Simulation summary

At the PET-OMAD-S (machine-learned potential) level, a (001)-oriented tetragonal PtPd8 surface (I4/mmm) (d_slab = 5.8 Å) shows a surface energy σ of 1.82 J m-2. According to r2SCAN, Ta replacing Ti (Ta(Ti)) (next to 1 Pd and 13 Ti) in tetragonal Ti4Pd (I4/mmm) (sublattice concentration 1/20) has a density of states within about 0.4 eV of the Fermi energy of 1.146 states/eV per atom. At the HSE03 level, tetragonal CaMg5La4 (P4/mmm) shows a theoretical energy band gap of 0.00 eV. At the r2SCAN level, orthorhombic Ti15In6Bi2As (Fmmm) shows a mean As–neighbor distance (12 nearest neighbors) of 2.850 Å. At the r2SCAN level, tetragonal CaZnGa3 (I4mm) shows an enthalpy of formation of -0.42 eV atom⁻¹. According to r2SCAN, Yb substituting for Lu in zircon-type LuVO4 (I41/amd) (1 in 6) (remark: doubtful) has a theoretical largest eigenvalue gap in the neighborhood of the Fermi level of 2.593 eV and a theoretical energy of the lowest unoccupied state relative to the highest occupied state of 0.000 eV. Measurements on undoped LuVO4 (I41/amd) find a band gap of 3.8 eV (single crystal). According to HSE06, U2SbN2 (I4/mmm) has a largest local spin magnetic moment μ_spin of 1.378 Bohr magnetons. According to HSE06, a (110)-oriented cubic LaScAgGa surface (F-43m) (d_slab = 7.6 Å) has an E_vac − E_F of 3.36 eV. At the PBEsol level, Si replacing Bi (Si(Bi)) (site 3 of 4) in triclinic Bi4Ta2O11 (P-1) (sublattice concentration 1/8) shows a unit-cell edge length a of 6.574 Å, a unit cell dimension b of 7.590 Å, a unit cell dimension c of 10.04 Å and a change in average atomic volume of -0.207 %. At the PBEsol+DMFT level, orthorhombic AgCo2GaF8 (Cmmm) (remark: not the ground state) shows a largest local d moment surviving at long times in the paramagnet of 2.956 Bohr magnetons and a maximum instantaneous local moment of a d shell of 2.964 Bohr magnetons. According to r2SCAN, a neutral vacant N site (Va(N)) (site 2 of 2) in trigonal Hf8C3N3S2 (P-3m1) (cell size N_atoms = 48) has an average outward breathing displacement of the defect's nearest neighbours of 0.039 Å and a maximum displacement of a host atom from its unrelaxed position of 0.061 Å. At the PBEsol level, cubic Mg4Bi3 (I-43d) shows a density of states within about 0.4 eV of the Fermi energy of 0.496 states/eV per atom.